According to r2SCAN meta-GGA, CuMnLi14O9 (P3) (+3% biaxial strain in the (0001) plane) has an average in-plane normal stress (+ tensile, − compressive) of 4.056 GPa.

At the DFT (PBEsol) level, ζ′-SnAu5 (-3% biaxial strain in the (0001) plane) shows an average in-plane normal stress (+ tensile, − compressive) of -7.250 GPa.

At the DFT (PBEsol) level, D019 Fe3Ge (-1.2% biaxial strain in the (0001) plane) shows an average in-plane normal stress (+ tensile, − compressive) of -5.402 GPa.

At the MS0 level, BiIn (P4/nmm) (-3.6% biaxial strain in the (100) plane, other dimensions held) shows an average in-plane normal stress (+ tensile, − compressive) of -3.609 GPa.

According to DFT (PBEsol), Y3ZrRh4 (P4/mmm) (-1% biaxial strain in the (001) plane) has an average in-plane normal stress (+ tensile, − compressive) of -2.220 GPa.

At the DFT (PBEsol) level, Tl3AgAu2Ca3 (P-62m) (+3% biaxial strain in the (0001) plane) shows an average in-plane normal stress (+ tensile, − compressive) of 2.189 GPa.

According to r2SCAN+rVV10, CoRu2Sb (Fm-3m) (+1% biaxial strain in the (111) plane) has an average in-plane normal stress (+ tensile, − compressive) of 4.069 GPa.

According to rev-vdW-DF2, ordered W0.25Mo0.75Se0.75Te1.25 (P3m1) (+3% biaxial strain in the (0001) plane, other dimensions held) has an average in-plane normal stress (+ tensile, − compressive) of 4.634 GPa.

At the DFT (PBEsol) level, Au3Cr (Pm-3m) (+1% biaxial strain in the (001) plane) shows an average in-plane normal stress (+ tensile, − compressive) of 1.005 GPa.

According to HSE06 hybrid DFT, HgAsSb (P3m1) (+1% biaxial strain in the (0001) plane) has an average in-plane normal stress (+ tensile, − compressive) of 0.723 GPa.

According to r2SCAN+D3(BJ), ordered GaSe0.625S0.375 (P3m1) (+1% biaxial strain in the (0001) plane) (remark: doubtful) has an average in-plane normal stress (+ tensile, − compressive) of 0.865 GPa.

At the DFT (PBEsol) level, LaY3Hf4O14 (R-3m) (-1.5% biaxial strain in the (0001) plane) shows an average in-plane normal stress (+ tensile, − compressive) of -5.567 GPa.